Simulation summary

[PBEsol] GeSi3O8 (P2/m), neutral Ge antisite on the Si site (site 2 of 2), supercell of 72 atoms: calculated largest energy gap near the Fermi level = 3.243 eV, calculated HOMO-LUMO gap = 3.243 eV